Calculated properties

Q: What does HSE06 + SOC give for electrons in the conduction band of Hf2 Mg3 N6 Ti1 (C2/m)?
A: The maximum PF/τ at 300 K is 12 ×10¹⁰ W/(m K² s), the maximum PF/τ at 600 K is 33 ×10¹⁰ W/(m K² s) and the maximum PF/τ at 900 K is 55 ×10¹⁰ W/(m K² s).

Task: estimate the DFT (r2SCAN) result for Mn1 Mo1 N2 (Pbcm).
Answer: √⟨u_a²⟩ of N at 298 K 0.061 Å, r.m.s. amplitude of vibration of nitrogen parallel to the b axis at 298 K 0.061 Å and root-mean-square displacement of nitrogen along the c axis at 298 K 0.061 Å

Task: estimate the DFT (r2SCAN) result for Ca4 O9 Ta2 (P-3c1).
Answer: mean energy of the longitudinal polar phonons 72 meV

Task: estimate the r2SCAN + SOC result for Cu2 Se1 Sn1 Te3 Zn1 (Cm) (remark: The undoped crystal's own electrons and holes change the coefficient by 10 μV/K or more up to 10²⁰ per cm³ at 300 K, up to 10²⁰ at 600 K and up to 10²⁰ at 900 K, and the second set's often at heavier doping and lower temperature too. Those values, of which some even have their sign reversed, hang on the overlap, and on giving electrons and holes the same relaxation time. r2SCAN can close a real gap. HSE06 gives these bands a gap of 0.27 eV).
Answer: relaxation-time-normalized electrical conductivity of the undoped crystal along its most conductive axis at 300 K 6.2 ×10¹⁸ per Ω m s, relaxation-time-normalized electrical conductivity of the undoped crystal along its most conductive axis at 600 K 8.5 ×10¹⁸ per Ω m s, relaxation-time-normalized electrical conductivity of the undoped crystal along its most conductive axis at 900 K 12 ×10¹⁸ per Ω m s, undoped electrical conductivity over relaxation time along the second principal axis at 300 K 3.9 ×10¹⁸ per Ω m s, undoped electrical conductivity over relaxation time along the second principal axis at 600 K 5.7 ×10¹⁸ per Ω m s and undoped electrical conductivity over relaxation time along the second principal axis at 900 K 8.5 ×10¹⁸ per Ω m s